Computed values

MACE-MPA-0 (machine-learned potential) gives Li replacing Zn (LiZn) in orthorhombic C1 Zn2 in Pnnm (1 out of 16) a substitution energy of -0.9 eV.
DFT (PBEsol) gives Te replacing Bi (TeBi) in tetragonal Bi1 Lu1 Ni1 in I-4m2 ((001)-oriented, in-plane biaxial strain of -1%, 1 of 8 sites doped) a substitution energy of -0.3 eV.
DFT-LDA predicts that Ag substituting for Zn in ilmenite-type ZnGeO3 in R-3 (1 in 8) (remark: doubtful: it includes the strain energy of another functional's geometry) has a substitution energy of 4.0 eV.
DFT (r2SCAN) predicts that Al replacing In (AlIn) in damiaoite (PtIn2) (1 out of 16) has a substitution energy of -0.2 eV.
DFT (PBE) predicts that In replacing Ga (InGa) in Ga1 Sb1 (1 out of 16) has a substitution energy of 0.2 eV.
DFT (PBEsol) predicts that Zn substituting for Si in LaAlSi in I41md (1 in 10) has a substitution energy of 0.9 eV.
DFT (r2SCAN) gives Ga substituting for Si in MoGeSi in I4mm (1 in 9) a substitution energy of 0.4 eV.
DFT (r2SCAN) gives Ge substituting for As (site 2 of 4) in GaAl4PAs4 in R3m (1 in 16) (remark: doubtful: it includes the strain energy of another functional's geometry) a substitution energy of 1.6 eV.
PET-OMat-S+D3(BJ) (machine-learned potential) gives Cd replacing Mg (CdMg) in rhombohedral Ge1 Mg1 O6 Sn1 Zn1 in R3 (1 out of 4) a substitution energy of 4.0 eV.
DFT-LDA predicts that Ge replacing Si (GeSi) in rhombohedral Hg1 Li4 Rh2 Si1 in R3m (1 out of 4) has a substitution energy of 0.2 eV.
SevenNet-0 (machine-learned potential) predicts that Fe replacing Al (FeAl) in hexagonal Al1 B2 in P6/mmm (1 out of 8) has a substitution energy of -1.0 eV.
vdW-DF-cx gives Pt replacing Cu (PtCu) in tetragonal As1 Cu1 Mg1 in P4/nmm (1 out of 8) (remark: doubtful: it includes the strain energy of another functional's geometry) a substitution energy of -0.4 eV.
DFT (PBEsol) gives Hf replacing Nb (HfNb) in AlB2-type NbB2 ((0001)-oriented, in-plane biaxial strain of +1.2%, 1 of 8 sites doped) a substitution energy of -0.9 eV.
DFT (PBEsol) predicts that Sn replacing Ga (SnGa) in orthorhombic ordered Ga0.5Al0.5N in Pmn2_1 (1 out of 8) has a substitution energy of 3.3 eV.
DFT (PBE) predicts that O substituting for P (site 3 of 3) in TaNb3AsP3 in Cm (1 in 9) has a substitution energy of 0.0 eV.
DFT (PBEsol) predicts that Hf replacing Ti (HfTi) (site 1 of 2) in rhombohedral Mn1 Ni1 O6 Ti2 in R3 (1 out of 8) (remark: not the ground state; doubtful) has a substitution energy of -0.8 eV.
SevenNet-0 (machine-learned potential) gives Hf substituting for Nb (next to 3 C and 3 N) in Nb3CN2 in P-6m2 (1 in 12) a substitution energy of -0.9 eV.
PET-MAD-S 1.6 (machine-learned potential) gives Ca substituting for Cs in Cs2SeBr6 in Fm-3m (1 in 8) a substitution energy of -0.8 eV.
DFT (PBEsol) predicts that Ge replacing B (GeB) in tetragonal As2 B1 In2 P1 in I-4m2 (1 out of 5) (remark: doubtful: it includes the strain energy of another functional's geometry) has a substitution energy of -1.5 eV.
DFT (PBE) gives Ag substituting for Sr in SrCdF4 in R-3m (1 in 4) (remark: doubtful: it includes the strain energy of another functional's geometry) a substitution energy of 8.6 eV.
DFT (PBEsol) predicts that Ge replacing Si (GeSi) in orthorhombic La1 Pt3 Si1 in Pmm2 (1 out of 6) (remark: doubtful: it relaxed to a cell whose proportions differ from the given one's by over 8%) has a substitution energy of 0.8 eV.
PET-MAD-S 1.6 (machine-learned potential) predicts that Ag substituting for Cu in WTaCuAl5 in P4/mmm (1 in 4) has a substitution energy of 0.9 eV.
SCAN predicts that N replacing C (NC) in trigonal C1 Mo1 Ti1 in P3m1 (1 out of 9) (remark: doubtful: it includes the strain energy of another functional's geometry) has a substitution energy of -1.5 eV.
DFT (PBE) gives Ga substituting for Bi (site 2 of 2) in a sheet of ScBi2SbTe6 (1 in 4) (remark: doubtful: it includes the strain energy of another functional's geometry) a substitution energy of 0.4 eV.